trigonal LaO₃Y [P-3m1], +1% strain applied along the [0001] axis by PBEsol (remark: without LO-TO splitting) => highest zone-center phonon 538 cm⁻¹
rhombohedral BiKSSe [R3m] by PET-OMAD-S (machine-learned potential) => formation energy -0.81 eV per atom
monoclinic BrClH₂K₄ [P2/m], external pressure of 4 GPa by PBEsol (remark: without LO-TO splitting) => highest zone-center phonon 764 cm⁻¹
CaAu2AgZn2 [P-3m1] by BEEF-vdW (remark: without LO-TO splitting) => highest zone-center phonon 178 cm⁻¹